{"compound": "InSbO₄ (indium antimonate)", "space_group": "P2/c", "system": "(11-1) surface plane", "method": "r²SCAN", "ionization potential [eV]": 7.49}